* gaseous MnCp, name: (cyclopentadienyl)manganese: binary-encounter-Bethe (BEB) theory on G0W0 levels//ωB97X-D3(BJ) (remark: not checked against measurements) total ionisation cross section σ_ion for 8 eV electrons 0.238 Å², total ionisation cross section σ_ion for 10 eV electrons 1.12 Å², total ionisation cross section σ_ion for 12 eV electrons 2.14 Å², total ionisation cross section σ_ion for 15 eV electrons 3.94 Å², total ionisation cross section σ_ion for 20 eV electrons 7.16 Å², total ionisation cross section σ_ion for 30 eV electrons 11.7 Å²